Calculated properties

[DFT-r2SCAN] HfZrO4 (HZO) in Pc, substitutional Si on the Hf site (SiHf), 0 charge state, polar o-phase, Hf and Zr ordered on alternate (001) planes: Bader charge on a single O atom at 1.6 Å from the defect centre = -1.51 e, avg. Bader charge (2 O sites, 1.7 Å from defect center) = -1.51 e, Bader charge on a single O atom at 2.4 Å from the defect centre = -1.51 e, avg. Bader charge (3 O sites, 2.7 Å from defect center) = -1.28 e, Bader charge on a single O atom at 3.0 Å from the defect centre = -1.30 e, Bader charge on a single Zr atom at 3.4 Å from the defect centre = 2.65 e
[r2SCAN-D4//ωB97X-D3(BJ)] gas-phase dissociative electron attachment e⁻ + GeH(NMe2) → GeH⁻ + NMe2 (remark: not checked against measurements): thermochemical onset at 0 K = 1.84 eV
[DFT-r2SCAN] polar orthorhombic hafnium oxide in Pca2_1, In diffusing interstitially, path: the lowest for long-range travel along one line, charge +3 (remark: depends on the cell's size; not checked against measurements): diffusion barrier at -1.5% volume change under isotropic (hydrostatic) strain = 2.438 eV, diffusion barrier at +1.5% volume change under isotropic (hydrostatic) strain = 2.390 eV, migration energy at +2% biaxial strain in the (001) plane = 2.370 eV, migration energy at -1% strain under uniaxial stress along [100] = 2.443 eV, migration energy at +1% strain under uniaxial stress along [100] = 2.373 eV
[harmonic transition-state theory on r2SCAN+rVV10//rev-vdW-DF2] I atom transfer from adsorbed WOI3 to the Si-terminated (112) surface of tetragonal WSi2, leaving WOI2* (remark: the same calculation in rev-vdW-DF2 missed its lab check on barriers; the surface itself rearranges): log10 k_fwd (s⁻¹) at 200 °C = 12.4, log10 k_fwd (s⁻¹) at 300 °C = 12.4, log10 k_fwd (s⁻¹) at 400 °C = 12.3, log10 of the site-normalized backward rate constant in s⁻¹ at unit coverages, 300 °C = 6.8
[HSE06 ΔSCF on r2SCAN+rVV10 geometries] clean Si(100)-p(2×2) surface with asymmetric dimers, C atom (bonded to 3 H and C) of intact adsorbed BuSH, adsorbed at a surface density of 0.85 × 10¹⁴ per cm² (remark: its lab check passed, but had no case like this): C 1s core-electron binding energy (CEBE) from the adsorbate-free substrate's vacuum level on a scale anchored to one measured line = 289.78 eV
[rev-vdW-DF2] CH3 adsorbed on Si-terminated ZrSi2(021) (axes c < a < b) (remark: this method missed its lab check on binding energies): ΔG_ads (harmonic approximation, 200 °C, 10 Pa) = -1.56 eV, ΔG_ads (harmonic approximation, 300 °C, 10 Pa) = -1.32 eV, ΔG_ads (harmonic approximation, 400 °C, 10 Pa) = -1.08 eV
[scalar-relativistic LDA] pair of neutral Ti and I atoms in vacuum, lowest state found, impact parameter b = 0, vs. E_cm (remark: not checked against measurements): distance of closest approach at 1000 eV = 0.611 Å, distance of closest approach at 3000 eV = 0.427 Å
[r2SCAN+rVV10] amorphous Ta2O5 with 4.7 OH/nm², reaction O-H* + Ru(EtCp)2 → O-Ru(EtCp)* + EtCpH (Ru(EtCp)2 = bis(ethylcyclopentadienyl)ruthenium) at a full inhibitor layer of butanethiol (bound by BuSH + OH* → C4H9S* + H2O; 3.1 per nm²), less one molecule per cell,, simulation cell cross-section 1.27 nm² (remark: not checked against measurements; one patch of a glass that a learned potential made; the slab has a lower form): reaction energy to the adsorbed products, relative to the separated reactants = -0.23 eV, ΔE_rxn (separated reactants → separated products) = 1.04 eV
[rev-vdW-DF2] elementary step H2(ads) + O(ads) → OH(ads) + H(ads) on Ru(0001): hydrogen–hydrogen distance in the transition structure (bond being broken) = 1.00 Å, H-O bond length in the transition state (forming bond) = 1.37 Å, magnitude of the TS imaginary frequency with the slab atoms held fixed = 1190 cm⁻¹, q_ads(TS), net Bader charge = -0.78 e, ZPE correction to the forward barrier = -0.04 eV
[LAK on r2SCAN geometries] a-InGaZnO (In:Ga:Zn = 4:2:3), O atom (bonded to 1 In, 1 Ga and 1 Zn; to 2 In, 1 Ga and 1 Zn without the defect; 2.30 Å from the defect) at an O vacancy (charge +2; the missing O was bonded to 1 In, 1 Ga and 2 Zn; nearest metals Zn at 2.1 Å, In at 2.5 Å, Ga at 2.6 Å, Zn at 2.7 Å and Zn at 3.5 Å) (remark: such values missed their lab check; a learned potential made the glass; includes a lasting rearrangement of the glass): ¹⁷O C_Q = 2.57 MHz
[r2SCAN ΔSCF on r2SCAN+rVV10 geometries] clean AlN(10-10) slab, N atom (bonded to 3 H, and to Al of the surface; donating an H bond to N) of intact adsorbed NH3, adsorbed at a surface density of 1.08 × 10¹⁴ per cm² (remark: its lab check passed, but had no case like this): N 1s core-electron binding energy (CEBE) from the adsorbate-free substrate's vacuum level on a scale anchored to one measured line = 405.73 eV, nitrogen 1s core-electron binding energy shift (ΔCEBE) from the same level in the substrate = 4.62 eV, ΔBE_initial(N 1s) vs. substrate peak = 3.02 eV, final-state contribution to the N 1s core-level shift relative to the substrate peak = 1.60 eV
[LAK + Boltzmann transport with a constant mean free path] TlPd2 in Pnma, crystal structure from r2SCAN, cell edges b, a, c in order of increasing length (remark: the same calculation in r2SCAN missed its lab check; so anisotropic that a polycrystal's value can lie far from the mean): initial slope dρ_H/dB of the ordinary Hall resistivity for B ∥ a at 295 K (negative if electron-like) = 1.24 ×10⁻¹⁰ m³/C, weak-field ordinary Hall coefficient at 295 K with the magnetic field along the b axis = -3.06 ×10⁻¹⁰ m³/C, R_H (ordinary, B → 0, B ∥ c, T = 295 K, negative if electron-like) = 4.42 ×10⁻¹⁰ m³/C, ordinary R_H at 295 K (low-field limit, directional average, negative if electron-like) = 0.869 ×10⁻¹⁰ m³/C